{"compound": "Ba₃Mo₂O₁₈P₄", "space_group": "P1̄", "method": "r2SCAN+U", "computed Eg^dir [eV]": 2.28}
{"compound": "MnN₂Ti", "space_group": "I4₁/amd", "method": "DFT-r2SCAN", "ρ [g/cm3]": 5.69, "decomposition energy ΔEd (compound minus competing phases) [meV atom⁻¹]": 25, "cohesive energy (E_coh) [eV per atom]": 5.61, "DOS(EF) [per eV per atom]": 0.30}
{"compound": "BrCl₄CsSr₂", "space_group": "I4/mcm", "method": "r2SCAN+rVV10", "cell volume per atom [Å³/atom]": 30.9}
{"compound": "LiCuPtI6", "space_group": "C2", "method": "DFT-HSE06", "computed Eg^dir [eV]": 1.08}
{"compound": "Ba2BiF", "space_group": "P21/c", "method": "DFT-r2SCAN", "computed Eg^dir [eV]": 1.40}
{"compound": "NO₂", "space_group": "P3₁", "method": "r2SCAN+D4", "ρ [g/cm3]": 1.98, "observed": "NO2 (solid, Im-3): density 1.979 g/cm³ (78 K)"}
{"compound": "BaMgSn", "space_group": "P4/nmm", "method": "DFT-r2SCAN", "ρ [g/cm3]": 4.67, "cohesive energy (E_coh) [eV per atom]": 3.03, "DOS(EF) [per eV per atom]": 0.09}
{"compound": "AsAuBaEu", "space_group": "F4̄3m", "method": "DFT-PBE", "ρ [g/cm3]": 7.98, "decomposition energy ΔEd (compound minus competing phases) [meV atom⁻¹]": 90, "cohesive energy (E_coh) [eV per atom]": 3.41, "DOS(EF) [per eV per atom]": 0.13}
{"compound": "K2NbVS4", "space_group": "Pmma", "method": "DFT-HSE06", "computed Eg^dir [eV]": 1.32}
{"compound": "Hf₇N₂O₁₁", "space_group": "P1", "method": "DFT-PBE", "magnetization M [μB per atom]": 0.00}
{"compound": "LaNiSb", "space_group": "P6₃/mmc", "method": "DFT-r2SCAN", "ρ [g/cm3]": 7.42, "decomposition energy ΔEd (compound minus competing phases) [meV atom⁻¹]": 55, "cohesive energy (E_coh) [eV per atom]": 4.68, "DOS(EF) [per eV per atom]": 0.34}
{"compound": "Mn₇NaO₁₂", "space_group": "Im3̄", "method": "r2SCAN+U", "cell volume per atom [Å³/atom]": 9.8}
{"compound": "CuErSi", "space_group": "P6₃/mmc", "method": "DFT-r2SCAN", "formation energy per atom [eV per atom]": -0.73}
{"compound": "BrClGd", "space_group": "R3m", "method": "r2SCAN+rVV10", "largest local moment [Bohr magnetons]": 7.30, "net magnetization [T]": 1.12, "energy advantage of parallel spin alignment over the best alternative arrangement [meV per magnetic atom]": 0.0}
{"compound": "Pm₃S₄Y₂", "space_group": "P3̄m1", "method": "r2SCAN+rVV10", "cell volume per atom [Å³/atom]": 24.1}
{"compound": "ZrPd3Si3", "space_group": "Cmcm", "method": "DFT-PBE", "ρ [g/cm3]": 7.66, "decomposition energy ΔEd (compound minus competing phases) [meV atom⁻¹]": 4, "cohesive energy (E_coh) [eV per atom]": 5.17, "DOS(EF) [per eV per atom]": 0.28}